First-principles data

When P1 Sb1 Sr2 Zn1 in Cmc2$_{1}$ is calculated with r2SCAN+rVV10, the formation energy is -1.1 eV per atom.